Computed values

We ran GGA-PBEsol on the band of the Ge-B stretch of BH2 bonded to Ge and Si (mixed with the bend of SiH bonded to B and two Si; one mode per cell) at the reacting site after the step BH3(g) → BH2* + H* (at the two atoms of one dimer (bare Si and bare Ge)) on otherwise H-passivated Si(001)-(2×1) surface (cell area 2.4 nm²) (remark: not checked against measurements; the product may have lower forms) and found that its IR intensity per cell with the field normal to the surface is 0.2 km/mol.